DFT results

When N substituting for O (site 2 of 2) in KH4MnO2Cl3 in P-1 (1 in 8) is calculated with r2SCAN50, the theoretical max. energy gap near EF is 5.812 eV, the theoretical HOMO-LUMO gap is 5.812 eV, the net magnetic moment of the simulation cell (spin only) is 19 μ_B and the max. atomic spin moment ms is 4.516 μ_B.